Crystal & Case & Functional & Remark & Ru 3d5/2 core-level binding energy relative to EF (calibrated against one experimental peak) [eV] & Ru 3d5/2 binding energy shift relative to the substrate peak [eV] \\
\hline
clean (0001) surface of ruthenium & surface Ru atom (bonded to 9 Ru, and to Cl and W of the adsorbate; 0.1 Å above the adsorbate-free surface's top heavy atom; one of 2 alike) beside the adsorbed product of the step WCl4* → WCl3* + Cl* (earlier: WCl5 dissociates at its bond to Cl), coverage 0.99 per nm² & PBEsol ΔSCF on r2SCAN+rVV10 geometries & its lab check passed, but had no case like this; the product may have lower forms & 279.73 & -0.26 \\